{"compound": "hexagonal SmMgPt", "space_group": "P-62m", "method": "r2SCAN", "DOS(E_F) (with SOC) [per eV per atom]": 0.76}
{"compound": "orthorhombic FeNi2Zn", "space_group": "Cmmm", "method": "r2SCAN", "free-carrier plasma energy without interband screening [eV]": 6.06, "minimum principal-axis bare plasma energy ħω_p,min [eV]": 5.73, "energy of the lowest plasmon mode [eV]": 12.11, "solar absorptivity of the opaque material [%]": 36, "luminous transmittance of a 10 nm thick film [%]": 20, "energy width ΔE of the hyperbolic window [eV]": 0.00}
{"compound": "tetragonal BaCu6As2", "space_group": "P4/mmm", "method": "r2SCAN", "remark": "metallic, and in good metals electrons carry most of the heat", "ratio of bulk to shear moduli (K/G)": 2.78, "compressional wave velocity [km/s]": 3.93, "transverse sound velocity [km/s]": 1.94, "Debye sound velocity v_D [km/s]": 2.18, "characteristic Debye temperature Θ [K]": 253, "amorphous limit of the lattice thermal conductivity [W/(m·K)]": 0.66}
{"compound": "tetragonal ErCo2B2", "space_group": "I4/mmm", "method": "r2SCAN", "EFG tensor eigenvalue V_zz for Co [×10²¹ V/m²]": 1.27, "Co-site field-gradient asymmetry parameter": 0.00, "abs(C_Q) for Co [MHz]": 12.9, "highest Co NQR frequency [MHz]": 2.77, "EFG tensor eigenvalue V_zz for B [×10²¹ V/m²]": 1.01, "B-site field-gradient asymmetry parameter": 0.00}
{"compound": "monoclinic C12H14N2", "space_group": "P21", "method": "r²SCAN+rVV10", "NN H–N separation [angstrom]": 1.03, "NN C–H separation [angstrom]": 1.08, "NN C–N separation [angstrom]": 1.34, "distance between nearest carbon atoms [angstrom]": 1.39}
{"compound": "TaRhIrPd", "space_group": "Pmmm", "method": "r2SCAN", "ε_2 at 3 eV excluding the intraband (Drude) term": 33, "ε_2 at 5 eV excluding the intraband (Drude) term": 9.8}
{"compound": "monoclinic Tl2MgUSe4", "space_group": "P2/m", "method": "r²SCAN+rVV10", "electron effective mass [mₑ]": 3.00}
{"compound": "monoclinic La3Te2S", "space_group": "C2/m", "method": "r²SCAN+rVV10", "λ_dip (reflectance) [nm]": 570, "reflectivity at the dip wavelength [%]": 16}
{"compound": "Y3Ni7P4", "space_group": "C2/m", "method": "r2SCAN", "NN Ni–P separation [angstrom]": 2.27, "NN Y–P separation [angstrom]": 2.81}
{"compound": "AgZnF6", "space_group": "R-3", "method": "HSE06", "calculated band gap [eV]": 1.5}
{"compound": "MgCl2·12H2O", "space_group": "P21/c", "method": "r²SCAN+rVV10", "m* of holes at 14° from the normal to (001) [mₑ]": 29, "hole effective mass along the b axis [mₑ]": 29}
{"compound": "tetragonal Ba3Lu2O5S", "space_group": "P4/mmm", "method": "r2SCAN", "number of 2p electrons per oxygen atom in filled states": 5.1, "occupied O 2p band centre relative to the VBM [eV]": -2.31, "number of 3p electrons per sulfur atom in filled states": 5.3, "occupied S 3p band centre relative to the VBM [eV]": -0.71}
{"compound": "cubic MgMnAu2", "space_group": "Fm-3m", "method": "r2SCAN", "log-log slope of magnetic moment versus volume": 0.29, "K [GPa]": 106}
{"compound": "triclinic BaCa2ZnF8", "space_group": "P-1", "method": "r²SCAN shifted to the HSE06 gap", "E_onset (direct absorption, α = 1/μm) [eV]": 8.40, "calculated onset energy in excess of the band gap E_g [eV]": 0.95, "E_onset (direct absorption, α = 10/μm) [eV]": 9.04, "589 nm absorption coefficient due to k-conserving transitions [per μm]": 0.00, "maximum theoretical PV efficiency for a 0.5-micrometer-thick absorber (direct absorption only) [%]": 0.0}
{"compound": "monoclinic Ca2Sn2As3", "space_group": "C2/m", "method": "r²SCAN+rVV10", "real permittivity ε′ at 633 nm": 7.4, "imaginary part of the dielectric function at 633 nm": 11}
{"compound": "cubic La7Bi", "space_group": "Fm-3m", "method": "r2SCAN", "volume [Å³ per atom]": 34}
{"compound": "triclinic C12H26N6O8", "space_group": "P-1", "method": "r²SCAN+rVV10", "E_form [eV atom⁻¹]": -0.5}
{"compound": "C7H16N8O4S2", "space_group": "C2", "method": "r²SCAN+rVV10 shifted to the HSE06 gap", "E_onset (direct absorption, α = 1/μm) [eV]": 4.32, "calculated onset energy in excess of the band gap E_g [eV]": 0.00, "E_onset (direct absorption, α = 10/μm) [eV]": 4.56, "589 nm absorption coefficient due to k-conserving transitions [per μm]": 0.00, "maximum theoretical PV efficiency for a 0.5-micrometer-thick absorber (direct absorption only) [%]": 0.0}
{"compound": "hexagonal ordered CaTe0.5S0.5", "space_group": "P63/mmc", "method": "r²SCAN+rVV10", "energy offset between the first and second valence bands [eV]": 0.00}
{"compound": "orthorhombic BaAgGe", "space_group": "Pmma", "method": "r2SCAN", "450 nm reflectance [%]": 45, "550 nm reflectance [%]": 40, "633 nm reflectance [%]": 35, "650 nm reflectance [%]": 35}
{"compound": "orthorhombic ZrOF2", "space_group": "Pnna", "method": "r2SCAN", "EFG tensor eigenvalue V_zz for Zr [×10²¹ V/m²]": 6.37, "Zr-site field-gradient asymmetry parameter": 0.74, "abs(C_Q) for Zr [MHz]": 27.1, "highest Zr NQR frequency [MHz]": 7.49, "EFG tensor eigenvalue V_zz for O [×10²¹ V/m²]": 1.20, "O-site field-gradient asymmetry parameter": 0.82}
{"compound": "triclinic Li7Ti5O12", "space_group": "P1", "method": "r²SCAN+U shifted to the HSE06 gap", "calculated onset energy in excess of the band gap E_g [eV]": 0.56, "E_onset (direct absorption, α = 10/μm) [eV]": 2.21, "589 nm absorption coefficient due to k-conserving transitions [per μm]": 4.4, "maximum theoretical PV efficiency for a 0.5-micrometer-thick absorber (direct absorption only) [%]": 17.8}
{"compound": "Y5BiP4", "space_group": "R-3m", "method": "r2SCAN", "real permittivity ε′ at 633 nm": 8.2, "imaginary part of the dielectric function at 633 nm": 9.7}
{"compound": "tetragonal Cu2SiTe4", "space_group": "P-42m", "method": "HSE06", "calculated band gap [eV]": 0.0}